Cs3SrZn2F9 (P-3m1) was studied in DFT-r2SCAN, where its energy above the convex hull equals 29 meV/atom, its cohesion energy equals 4.06 eV per atom and its calculated density equals 5.20 g cm⁻³. F$_{4}$H$_{3}$K (R$\bar{3}$c, no. 167) was studied in r2SCAN+SOC, where its valence-band spin splitting Δ$_{v}$ equals 0.00 meV, its k-linear spin-splitting coefficient of the valence band equals 0.00 eV Å, its spin splitting of the conduction band equals 0.00 meV and its coefficient α of the linear-in-k spin splitting in the conduction band equals 0.00 eV Å. Within DFT-r2SCAN, Cu$_{4}$Si$_{4}$Y$_{3}$ (Immm, no. 71) is found to have an Im ε$_{inter}$ at ħω = 0.5 eV of 69, an Im ε$_{inter}$ at ħω = 0.75 eV of 43, an Im ε$_{inter}$ at ħω = 1 eV of 30, an Im ε$_{inter}$ at ħω = 1.25 eV of 21, an Im ε$_{inter}$ at ħω = 1.5 eV of 14 and an Im ε$_{inter}$ at ħω = 2 eV of 10. Co5Ir (Cmmm) was studied in DFT-r2SCAN, where its formation energy per atom equals 0.0 eV per atom.